Computed values

solid Zn(C10H20N3S2)2 (C10H20N3S2 has SMILES CCN(CC)C(=S)N=C([S-])N(CC)CC), crystal of discrete molecules packed in P21/c, 4 f.u. in the primitive cell by r2SCAN-D4//rev-vdW-DF2 (remark: the same calculation in rev-vdW-DF2 missed its lab check on differences between like compounds) -> static sublimation energy (no vibrations) 182.1 kJ/mol, sublimation enthalpy at 298 K (estimated as the static energy minus 2RT) 177.1 kJ/mol, D4 dispersion part of the static sublimation energy 110.9 kJ/mol
the sublimation 1/2 Al2(tBu)2(NEtMe)2Cl2(s) → AlC7ClH17N(g), molecular crystal, space group P-421c, 4 formula units per primitive cell by r2SCAN-D4//rev-vdW-DF2 (remark: the same calculation in rev-vdW-DF2 missed its lab check on differences between like compounds) -> static sublimation energy (no vibrations) 182.5 kJ/mol, sublimation enthalpy at 298 K (estimated as the static energy minus 2RT) 177.5 kJ/mol
solid Ca(C2H12B2N)2(dme) (C2H12B2N has SMILES [BH3-][N+]([BH3-])(C)C), crystal of discrete molecules packed in P-1, 4 f.u. in the primitive cell by r2SCAN-D4//rev-vdW-DF2 (remark: the same calculation in rev-vdW-DF2 missed its lab check on differences between like compounds) -> static sublimation energy (no vibrations) 107.6 kJ/mol, sublimation enthalpy at 298 K (estimated as the static energy minus 2RT) 102.6 kJ/mol, D4 dispersion part of the static sublimation energy 60.6 kJ/mol
sublimation 1/4 Cu4(C3H9O3P)4(O2CCF3)4(s) → CuC5F3H9O5P(g) (C3H9O3P has SMILES COP(OC)OC), disordered molecular crystal modeled as ordered, space group P-1, 2 formula units in the primitive cell by PBE0-D4//rev-vdW-DF2 (remark: the same calculation in rev-vdW-DF2 missed its lab check on differences between like compounds) -> static sublimation energy (no vibrations) 140.0 kJ/mol, sublimation enthalpy at 298 K 135.4 kJ/mol